1. Ba2PtZn6Al (space group R-3m): r2SCAN permittivity at 633 nm (ε1) -6.1, permittivity at 633 nm (ε2) 20
2. Pd3AuBi2Sb6 (space group R-3, rhombohedral): r2SCAN permittivity at 633 nm (ε1) -3.0, permittivity at 633 nm (ε2) 33
3. NiRh4Al5 (space group P4/mmm): r2SCAN permittivity at 633 nm (ε1) -1.1, permittivity at 633 nm (ε2) 13
4. Y2PtIn8 (space group P4/mmm, tetragonal): r2SCAN permittivity at 633 nm (ε1) -7.8, permittivity at 633 nm (ε2) 28
5. Mg5PdGa4 (space group P4/mmm, tetragonal): r2SCAN permittivity at 633 nm (ε1) -25, permittivity at 633 nm (ε2) 6.8
6. ordered YbIn1.5Ga0.5 (space group P3m1, trigonal): r2SCAN permittivity at 633 nm (ε1) 26, permittivity at 633 nm (ε2) 42
7. Ti3AgC (space group Cmcm, orthorhombic): r2SCAN permittivity at 633 nm (ε1) -0.97, permittivity at 633 nm (ε2) 16
8. TiSnSb (space group Fddd): r2SCAN permittivity at 633 nm (ε1) 6.5, permittivity at 633 nm (ε2) 24